Simulation summary

ilmenite-type MgSnO3 | G0W0@r²SCAN (with r²SCAN's spin-orbit coupling added) | calculated minimum direct gap minus fundamental gap from G0W0 with spin-orbit coupling 0.21 eV
Dy6TlSi2 in P-62m | r²SCAN | rigidity modulus 39 GPa | elastic modulus (E) 98 GPa
orthorhombic MnRh4Zn3 in Pmmm | r²SCAN | energy of the FM state above the lowest magnetic order (collinear or noncollinear) 0.0 meV per magnetic atom
tetragonal La4Sn2O in I4/mmm | r²SCAN | calculated density 6.39 g/cc | signed distance to the hull of all other phases (positive above) 34 meV atom⁻¹ | cohesive energy 5.07 eV/atom | electronic density of states at the Fermi level N(E_F) 0.47 per eV per atom
AgMgInSe3 in Cm | HSE | calculated band gap 1.2 eV
orthoferrite TbFeO3 | r²SCAN+U with the gap of HSE06, with independent particles | k_film(248 nm) 0.94 | film n at 248 nm 2.96
orthorhombic Rh8Zn5B4 in Cmmm | r²SCAN | net magnetic moment μ 0.0 μB per atom
rhombohedral SiTe in R-3m | optB86b-vdW | mean atomic volume 26 Å³ per atom
tetragonal La4Nb3VO16 in P-4 | r²SCAN+rVV10 | net magnetic moment μ 0.0 μB per atom
triclinic CuFe2V3O12 in P-1 | r²SCAN+U | calculated density 3.73 g/cc | signed distance to the hull of all other phases (positive above) 31 meV atom⁻¹
triclinic In5SnSb3Te in P1 | r²SCAN+rVV10 | Λ_50 at room temperature (phonon BTE, r2SCAN) 160.4 nm | 4ph scattering rate Γ_4ph normalised by the total rate for heat-carrying modes at room temperature (BTE with r2SCAN force constants) 18.6 % | isotope effect P = κ_pure/κ_nat − 1 on the lattice thermal conductivity at room temperature in vdW-corrected r2SCAN 0.46 %
tetragonal HgTh2N2 in I4/mmm | r²SCAN, with independent particles | k_film(365 nm) 1.22 | film n at 365 nm 2.86
tetragonal Sr2CoN2 in I4/mmm | r²SCAN | largest local moment 2.06 μ_B | magnetization 0.00 T | min(E_non-FM) − E_FM -11 meV per magnetic atom
trigonal Ba3ZnNb2O9 in P-3m1 | r²SCAN | high-frequency dielectric constant ε_∞ (r2SCAN) 4.73
wurtz-stannite Li2CdGeO4 | r²SCAN+rVV10, averaged at 300 K | average hole effective mass 2.59 mₑ
tetragonal Nb2Te in P4/nmm | r²SCAN | intermediate principal plasma energy normalized to the largest 1 | integrated solar absorptance A_sol of an optically flat surface 46 % | visible light transmission (VLT) at 10 nm film thickness 26 % | quasi-static Q_LSPR (−ε_1/ε_2) at 633 nm 0.00 | R(633 nm) 55 % | absolute reflectance anisotropy between polarizations at 633 nm 7 points
zinc-blende GaP in F-43m | HSE | HSE06 BTE lattice thermal conductivity κ_L in the best-conducting direction at room temperature 106.43 W m-1 K-1 | increase in lattice thermal conductivity on isotopic purification at room temperature (HSE06) 11.2 %
Ac3Bi2Te in Immm | r²SCAN+rVV10 | net magnetic moment μ 0.0 μB per atom
tetragonal Nb2Al in P4_2/mnm | r²SCAN | calculated band gap 0.0 eV [observed: band gap 0 eV (a metal, no gap)]
Er2Mg2Ru in I4/mmm | r²SCAN | 300 K resistivity of 8-nm-wide square nanowires from r2SCAN, corrected for spin-orbit interaction where applicable 18.5 uOhm cm | r2SCAN Drude scattering time τ of electrons at room temperature, including any SOC correction 19.1 fs | resistivity due to phonon scattering at 77 K, calculated with Ziman's formula 1.83 uOhm cm | plasma frequency (r2SCAN, with any SOC correction) 4.73 eV | d ln ρ_e-ph/dT at room temperature (r2SCAN, SOC-corrected where applicable) 0.361 % per K | ratio of worst-direction to best-direction resistivity in r2SCAN, after any SOC correction 1.44
orthorhombic Sr2Cu2In in Immm | r²SCAN | mean atomic volume 26 Å³ per atom
Sc12Ni5Sb in Immm | r²SCAN (remark: the magnetic order is undecided) | largest local moment 0.28 μ_B | magnetization 0.05 T | Fermi-level spin polarization magnitude 11 %
orthorhombic Sc3Co2Si3 in Cmcm, (0 1 0) facet | r²SCAN | work function φ 3.3 eV
TiP-type HfAs | r²SCAN+rVV10 | calculated density 10.75 g/cc | signed distance to the hull of all other phases (positive above) -187 meV atom⁻¹ | cohesive energy 6.05 eV/atom | electronic density of states at the Fermi level N(E_F) 0.28 per eV per atom
Fe6Ga in R-3m | r²SCAN, for the best-conducting or the mean polarisation (remark: above a zero of ε1 at 3.02 eV that is too damped to count) | energy of the first plasmon for the polarisation of highest conductivity or averaged over polarisations 16.36 eV
monoclinic Mg2HgTe3 in Cc | r²SCAN (remark: without LO-TO splitting) | highest optical phonon frequency at Γ 263 1/cm
orthorhombic Pr2Ga in Pnma, (1 0 1) facet | r²SCAN+rVV10 | surface energy σ 1.1 J/m^2
trigonal Fe5Ge in P-3m1 | r²SCAN, with independent particles | k_film(365 nm) 2.80 | film n at 365 nm 2.64
orthorhombic GaSbS3 in Cmc2_1 | HSE06+D3 | calculated band gap 1.4 eV
Ti9SnO20 in C2/m | r²SCAN with independent particles and HSE06's gap | V_d 18.1 | difference in optical absorption threshold between polarizations 0.30 eV | ion-clamped dielectric constant within the independent-particle approximation (IPA) 5.60 | theoretical maximum solar cell efficiency for a film 500 nm thick 0.2 % | α at λ = 589 nm 0.00 per μm
monoclinic Ga2Si2O7 in P2_1/c | r²SCAN+rVV10 | rigidity modulus 72 GPa | elastic modulus (E) 182 GPa
orthorhombic Fe5Ga3 in Cmmm | r²SCAN | photon-energy span of the hyperbolic band 0.00 eV | chroma C* 8 | lightness L* 80 | a* (+ red, − green) -1 | yellowness (b*) 8 | smallest principal value of ħω_p 5.32 eV